| compound | space group | case | theory | remark | calculated E_gap [eV] | measured |
|---|---|---|---|---|---|---|
| Sr2AsI | R-3m | +3% strain along [1-100], no Poisson relaxation | DD-PBE0+SOC | - | 2.54 | - |
| MgCuAs | P63/mmc | - | HSE06 | doubtful | 0.24 | - |
| ordered ZnS0.5Te0.5 | P3m1 | +2.4% (11-20) biaxial strain, out-of-plane dimension fixed | LDA | - | 0.00 | unstrained ZnS0.5Te0.5 (alloy): band gap 2.36 eV |
| SrTaP2O8 | C2/m | on the lattice of SrVP2O8 | HSE06 | - | 0.00 | - |
| SrIr2As2 | I4/mmm | constrained to the SrNi2As2 lattice | HSE06 | doubtful: it relaxed to a cell whose proportions differ from the given one's by over 8% | 0.00 | - |
| CsNaGe2H6 | Pm | - | SCAN0 | - | 3.87 | - |
| LiSH | Ama2 | - | r2SCAN | - | 3.94 | - |
| MgSe | R3m | - | HSE06 | - | 3.63 | MgSe (zinc blende, F-43m): band gap 4.05 eV (300 K) |
| CoNiTe2O2 | P4mm | -2.4% biaxial strain in the (001) plane | TASK | - | 0.00 | - |
| ordered Ga0.75Al0.25P | Pm | - | HSE06 | - | 2.16 | - |
| Ba2GaSbO6 | Fm-3m | - | LDA | - | 0.64 | - |
| B2 CoFe | Pm-3m | -2.4% (110) biaxial strain | rev-vdW-DF2 | - | 0.00 | unstrained CoFe (phase not stated): band gap 0 eV (metallic, no gap) |